formula, system, functional, remark, centroid of the lowest minority-spin Ta d-derived conduction-band level above the VBM [eV], lower edge of the lowest minority-spin Ta d band in the conduction band relative to the VBM [eV], "top of the lowest Ta d level for minority spin inside the conduction band, VBM-referenced [eV]", filling of the lowest minority-spin Ta d level in the conduction band [%], PDOS weight on Ta of the lowest minority-spin Ta-d conduction-band level [%]
"α-Ga₂O₃ in space group R-3c with Ta on 1.56% of its Ga sites, N(Ta) = 6.5×10²⁰ cm⁻³", "neutral-dopant supercell, cell held at the pristine r2SCAN lattice, point symmetry 1 at the site, spin-orbit coupling omitted", r2SCAN meta-GGA, "not checked against measurements; another form is close in energy, and other methods may prefer it", 5.30, 5.20, 5.40, 0.0, 68